Q: What does r2SCAN give for monoclinic Na2YPaS4 in P2/m, #10?
A: The magnetization M is 0.00 μB per atom.

Q: What does r2SCAN give for La5V3O7Se6 in Pmmn?
A: The log-log slope of magnetic moment versus volume is 0.29 and the bulk modulus B is 89.3 GPa.

Q: What does r2SCAN give for orthorhombic TmCoSi in Pnma, #62?
A: The second-order elastic constant C11 is 228 GPa, the second-order elastic constant C12 is 47.3 GPa, the second-order elastic constant C13 is 83.0 GPa, the second-order elastic constant C22 is 226 GPa, the second-order elastic constant C23 is 85.6 GPa and the second-order elastic constant C33 is 144 GPa.

Q: What does r2SCAN give for Mg3SiO4F2 in Pnma?
A: The bulk modulus B is 122 GPa.

Task: estimate the r2SCAN result for Y3PdAl3Ge2 in P-62m.
Answer: electric field gradient Vzz at Al -1.84 ×10²¹ V/m², asymmetry parameter η of the Al EFG tensor 0.01, size of the Al NMR quadrupolar coupling CQ 6.53 MHz, highest Al NQR frequency 1.96 MHz, electric field gradient Vzz at Ge -10.4 ×10²¹ V/m² and asymmetry parameter η of the Ge EFG tensor 0.00

Q: What does r2SCAN give for monoclinic AgIr4S8 in C2/m, #12?
A: The DOS at EF with SOC is 0.33 per eV per atom.

Q: What does r2SCAN give for tetragonal SrPd4In8 in I4/mmm, #139?
A: The shortest Pd–In bond length is 2.83 angstrom and the shortest Sr–In bond length is 3.30 angstrom.

Task: estimate the r²SCAN+rVV10 result for C8H19AlCl2N2 in P21.
Answer: ΔEf -0.34 eV per atom

Task: estimate the r²SCAN+rVV10 result for monoclinic Tl3La2TmS6 in C2/m, #12.
Answer: conduction-band effective mass 0.86 mₑ

Q: What does r²SCAN+rVV10 give for trigonal CsLaMgBr6 in P-31c, #163?
A: The V/N is 40.1 Å³ per atom.

Q: What does r2SCAN give for trigonal MgPdInSn in P3m1, #156?
A: The ε2^inter(3 eV) is 10 and the ε2^inter(5 eV) is 5.2.

Task: estimate the r²SCAN+rVV10 shifted to the HSE06 gap result for SbOF in P21/m.
Answer: photon energy at which the direct absorption coefficient reaches 1 μm⁻¹ 4.40 eV, computed onset energy in excess of the band gap Eg 0.13 eV, photon energy at which the direct absorption coefficient reaches 10 μm⁻¹ 4.98 eV, optical absorption coefficient for vertical transitions at a wavelength of 589 nm 0.00 per μm and ideal PCE at 0.5 μm absorber thickness (direct transitions only) 0.0 %

Task: estimate the r²SCAN+rVV10 result for Ta2SiTe4 in P21/c.
Answer: me* at 4° from a 0.28 mₑ, effective electron mass in the b direction 0.32 mₑ and effective mass of electrons at an angle of 4° to the normal of the ab plane 2.0 mₑ

Q: What does r2SCAN give for orthorhombic LuGa2 in Imma, #74?
A: The unscreened plasma energy of the conduction electrons is 4.64 eV, the smallest principal value of unscreened ħω_p is 4.28 eV, the lowest bulk plasmon energy is 14.87 eV, the solar-weighted absorptance of an optically thick sample is 41 %, the luminous transmittance of a 10 nm thick film is 19 % and the width of the energy range where the principal components of Re ε differ in sign is 0.00 eV.

Q: What does r²SCAN+rVV10 give for trigonal YbY2Te3 in P-3m1, #164?
A: The computed energy band gap is 0.00 eV.

Q: What does r2SCAN give for B2 MgTl in Pm-3m?
A: The mean Bader charge on magnesium atoms is 1.43 e and the mean Bader charge on thallium atoms is -1.43 e.